Calculated properties

| Formula | Symmetry | Case | Method | Remark | Result |
|---|---|---|---|---|---|
| beta-Si₃N₄ | - | Pt atom occupying a Si lattice site (Pt_Si), charge -1, spin 1/2, about C1 symmetry, nucleus: Si with 4 N at 1.66 to 1.74 Å, 3.11 Å from the atom with the most spin | r2SCAN on HSE06 geometries | - | net spin on the atom (in its Voronoi cell) 0.004 electrons |
| amorphous indium gallium zinc oxide with an atomic ratio of In:Ga:Zn = 3:1:1 | - | Ga atom (with a share of the trapped electrons; neighbours O at 1.87, 1.91 and 1.92 Å; nearest metal In at 2.66 Å; 1.61 Å from the defect) at an O vacancy (charge 0; the missing O was bonded to 3 In and 1 Ga; nearest metals Ga at 1.6 Å, In at 1.8 Å, In at 2.4 Å, In at 2.7 Å and In at 3.4 Å) | r²SCAN | not checked against measurements; a learned potential made the glass; with the core hole its sign may differ | initial-state Ga 1s binding-energy shift (relative to its element's mean in the defect-free film) 0.32 eV; initial-state Ga 1s binding-energy shift (relative to the same atom without the defect) 0.25 eV |
| amorphous gallium zinc oxide (5:1 Ga:Zn) with one O replaced by N | - | at an O site originally bonded to Ga at 1.81 Å, Ga at 1.84 Å, Zn at 2.08 Å | HSE06 | a learned potential made the glass; not checked against measurements, and a related check on crystals missed; the RPA puts such levels lower in energy; one site in one model | transition level below conduction band (+1/-1) 1.65 eV |
| gas-phase dipolar dissociation e⁻ + Ru(CO)₂ → Ru(CO)⁻ + CO⁺ + e⁻ | - | - | CCSD(T)//ωB97X-D3(BJ) | not checked against measurements; spin-contaminated | thermochemical threshold energy at 0 K 14.57 eV |
| *SiH₄ → *SiH₃ + *H on (CH₃)₃CN*-precovered Mo(110), 1.7 (CH₃)₃CN* nm⁻² | - | 1.75 nm² cell | RPBE//rev-vdW-DF2 | no saddle was found on the path; the top lies below the separated reactants or products | energy of the proposed path's top relative to the gas-phase reactant -1.90 eV |
| the aqueous cleavage of the Ga-As bond of Ga(OH)2(H2O)-AsH2 (a cluster model of GaAs) by H3PO4 | - | 1 further explicit water, etchant at 1 mol/L, a path on which the metal first binds the new group | r2SCAN-D4/SMD//B3LYP-D4 | this method missed its lab check; the metal has fewer neighbors than in many solids, so may react far more easily than its film; the metal may hold too few waters; ωB97M-V's barriers on metals are below measured ones | Gibbs energy barrier at 25 °C (largest rise from the reactants or any minimum reached first) 52.8 kJ/mol; log10 of the Eyring rate per bond in s⁻¹ (25 °C, 1 mol/L of etchant) 3.5 |
| Pd₃Bi | Pmma | r2SCAN structure, axes c < b < a | r2SCAN+SOC | - | mean Fermi velocity 4.40 ×10⁵ m/s |
| the reaction Ru(acac)2(CO)2* → Ru(acac)(CO)2* + acac* on Ru(0001) precovered with 1.9 acac per nm² | - | 1.59 nm² cell, acac: acetylacetonate | harmonic transition-state theory on RPBE//rev-vdW-DF2 | a lower path may have been missed; DFT didn't follow the whole path; may be too fast, as any rise to the separated fragments isn't counted; the reactant is unbound in this method, so this means little | log10 of the forward rate constant in s⁻¹ (200 °C) 4.7; log10 of the forward rate constant in s⁻¹ (300 °C) 6.4; log10 of the forward rate constant in s⁻¹ (400 °C) 7.5 |
| amorphous Al2O3 with 7.2 OH per nm² | - | reaction Mo(CO)6 → Mo(CO)5* + CO at a full inhibitor layer of methanesulfonic acid (bound by MeSO3H + OH* → CH3SO3* + H2O; 3.6 per nm²), less one molecule per cell,, 1.11 nm² cell | optB88-vdW//r2SCAN+rVV10 | not checked against measurements; from a constrained structure, not a true saddle; one patch of a glass that a learned potential made; the slab has a lower form | transition-state energy (relative to the separated reactants) 0.92 eV; activation barrier (from the adsorbed state) 1.76 eV |
| Ge (Fd-3m) with Al on 1.85% of the Ge sites (8.1×10²⁰ cm⁻³) | - | periodic array of neutral dopants, at the undoped r2SCAN lattice, no spin-orbit coupling, conduction band edge taken at L | HSE06 on r2SCAN geometries | this method missed its lab check | rise of the absorption edge (undoped host with as many holes in jellium) 0.656 eV; optical effective mass (undoped host with as many holes in jellium) 0.293 m_e; unscreened plasma energy (undoped host with as many holes in jellium) 1.95 eV |
| single gas-phase pair of neutral Li and Br atoms | - | lowest electronic state found, relative to the separate atoms | scalar-relativistic CCSD(T) | not checked against measurements | interaction energy (1.6 Å apart) -1.539 eV; interaction energy (1.8 Å apart) -3.432 eV |
| Ba₃Rh₄Ge₁₆ | I4/mmm | r2SCAN structure | r2SCAN+SOC + Boltzmann transport with a constant mean free path | the same calculation in r2SCAN missed its lab check | ordinary weak-field Hall coefficient at 295 K (negative if electron-like) (field along a) 1.35 ×10⁻¹⁰ m³/C; ordinary weak-field Hall coefficient at 295 K (negative if electron-like) (field along c) 1.11 ×10⁻¹⁰ m³/C; ordinary weak-field Hall coefficient at 295 K (negative if electron-like) (averaged over directions) 1.27 ×10⁻¹⁰ m³/C |
| [MoO₂(C₆H₆O₇)(OH)]- (solvent: water) | - | distorted octahedral, singlet, ligand bound by 1 alcohol O and 2 carboxyl O, protonated at carboxyl O ×2; ligand, in any protonation state: citrate | ωB97M-V/SMD//B3LYP-D4 with no outer waters | - | intrinsic atomic orbital charge on Mo 1.86 e; intrinsic atomic orbital charge on the citrate ligand -1.14 e; mean intrinsic atomic orbital charge per oxo ligand -0.65 e; intrinsic atomic orbital charge on the hydroxide ligand -0.41 e; intrinsic atomic orbital charge on the most positive H 0.436 e |
| HF bound to the silicon-terminated (101̄1) face of hexagonal-phase MoSi₂ | - | - | rev-vdW-DF2 | this method missed its lab check on binding energies | harmonic free energy of adsorption at 10 Pa (200 °C) 0.69 eV; harmonic free energy of adsorption at 10 Pa (300 °C) 0.87 eV; harmonic free energy of adsorption at 10 Pa (400 °C) 1.06 eV |
| gaseous Mo(PMe3)2 | - | name: bis(trimethylphosphine)molybdenum | ωB97M-V//ωB97X-D3(BJ) | a ground state's spin is unsure; more diffuse functions might bind the anion more; the ion is at best metastable | Mo 5s share of the extra electron's orbital in the relaxed anion 47 %; Mo 4d share of the extra electron's orbital in the relaxed anion 12 %; P 3p share of the extra electron's orbital in the relaxed anion 8 %; P 3s share of the extra electron's orbital in the relaxed anion 6 %; share of the extra electron's orbital in the relaxed anion that lies outside the free atoms' occupied shells 25 %; root-mean-square radius of the extra electron's orbital in the relaxed anion 3.0 Å |
| CuAl2 | I4/mcm | Ta migration by the vacancy mechanism, on Al's site, paired with a vacancy of Al, rich limits set by the pure elements or spontaneous vacancies, ignoring other compounds | RPBE on r2SCAN geometries | the same calculation in r2SCAN missed its lab check; diffusion in real samples may be far faster | activation energy of diffusion with equilibrium vacancies (Cu-rich) 1.81 eV; activation energy of diffusion with equilibrium vacancies (Al-rich) 2.04 eV |